Calculated properties

Within RPBE//PBE0-D3(BJ), the gas-phase reaction Mo(N(CH3)2)4 → Mo(CH3NCH2)(N(CH3)2)2 + HN(CH3)2 (remark: the same calculation in ωB97M-V missed its lab check on main-group barriers; the products need a change of spin) is found to have an enthalpy of activation at 298 K for a single step of 165.0 kJ/mol. cubic NiSi2(331) surface in Fm-3m (outer planes as cut: Ni/Si/Si/Ni at depths of 0.0/0.3/0.9/1.2 Å) was studied in rev-vdW-DF2 (remark: not checked against measurements), where its E_vac − E_F equals 4.84 eV. In the lab, NiSi2 (Fm-3m) shows a work function of 5.03 eV. Within r2SCAN+rVV10, the reaction MoCl5 → MoCl4* + Cl* at a full inhibitor layer of p-toluidine (bound by toluidine → C7H8N* + ½ H2; 2.0 per nm²), less one molecule per cell, on clean W(110) surface (in-plane cell area 1.48 nm²) (remark: not checked against measurements; other bonds change too) is found to have a reaction energy from the separated reactants to the adsorbed products of -7.66 eV. Within r2SCAN ΔSCF on HSE06 geometries, a Si atom (bonded to 1 H at 1.43 Å and 3 N at 1.69 to 1.73 Å; 5.6 Å into the amorphous Si3N4 from the interface) in a stack of SiO2 on Si3N4 (model 2) (remark: atoms' shifts narrowly missed their lab check; one small model of the interface; the frozen core made Si's shifts 12% too large in test molecules) is found to have a Si 2p binding energy shift relative to the average inside the amorphous Si3N4 of -0.74 eV. Within DD-r2SCAN, a vacancy of Si in HfSiO4 in I41/amd (net spin 1 μB at charge -3 and 0 μB at charge -4, in a metastable form at charge -3) (remark: one charge is never the lowest (negative U); an unsure charge correction) is found to have a mass-weighted atomic displacement between the relaxed -3 and -4 charge states of 3.39 amu^½ Å and a maximum atomic displacement between charge states -3 and -4 of 0.18 angstrom. Within r2SCAN, grain-boundary N in fcc Cu, S11 (332)[1-10] symmetric tilt boundary (one impurity atom per 1.20 nm²) (remark: not checked against measurements) is found to have a solute segregation energy at the fracture surface, lowest-energy site of both surfaces, relative to an interstitial site in bulk Cu (negative means attraction to the surface) of -1.05 eV. Within HSE06 on r2SCAN geometries, a Ga atom (bonded to 4 O; 3.01 Å from the defect) at interstitial H (charge +1; as a hydroxyl; nearest metals Ga at 2.4 Å, Zn at 2.5 Å, Ga at 2.7 Å, Ga at 2.8 Å and Zn at 2.8 Å) in a-Ga-Zn-O (cation ratio Ga:Zn = 2:1) (remark: such values missed their lab check; a learned potential made the glass) is found to have a ⁷¹Ga quadrupole coupling constant (C_Q) of 17.0 MHz. A Ga atom (bonded to 5 O; 3.36 Å from the defect) at an O vacancy (charge 0; the missing O was bonded to 2 In and 2 Zn; nearest metals Zn at 1.6 Å, Zn at 1.7 Å, In at 1.9 Å, In at 2.6 Å and Ga at 3.4 Å) in amorphous indium gallium zinc oxide with an atomic ratio of In:Ga:Zn = 2:1:2 was studied in r2SCAN (remark: such values missed their lab check; a learned potential made the glass), where its ⁷¹Ga quadrupole coupling constant (C_Q) equals -13.0 MHz and its asymmetry parameter of the nuclear quadrupole interaction equals 0.66.